Q: What does r²SCAN give for Ni4Al3Si2 (R-3m)?
A: The density is 5.59 g/cm³, the cohesive energy is 4.86 eV/atom and the states at Fermi level is 0.289 per eV per atom.

Q: What does r2SCAN+U give for CsCoCrCl6 (F-43m)?
A: The formation energy is -1.4 eV per atom.